DFT results

[DFT-PBEsol] low-cristobalite SiO2(101) (single-silanol coverage: 4.9 nm⁻²), band of the symmetric Ru-C stretch of C bonded to O and Ru (mixed with the skeletal bend at CH bonded to two C and Ru; skeletal bend at C bonded to O and Ru; one mode per cell) at the reacting site after the step Ru(chd)(CO)3 → Ru(chd)(CO)2* + CO (chd = 1,3-cyclohexadiene), supercell cross-section 1.6 nm² (remark: such values missed their lab check in r2SCAN+rVV10; the product may have lower forms): vibrational frequency in the harmonic approximation = 510 cm-1